formula; symmetry; system; functional; remark; result
GaAl5N6; P3m1; -; r²SCAN; without LO-TO splitting; highest optical phonon frequency at Γ 878 1/cm
CoGe2; Cmce; +3% biaxial strain in the (100) plane; PET-MAD-S 1.6 (machine-learned potential); -; "strain energy 17.03 meV/atom; mean biaxial stress (tension positive) 6.304 GPa"
ordered MgS0.25Se0.5Te0.25; P-4m2; -; EV93; -; electron band mass 0.25 m_e
Mg4Rh2SnGe; P-6m2; -; r²SCAN; -; DOS within ~0.2 eV of EF 0.331 states/eV per atom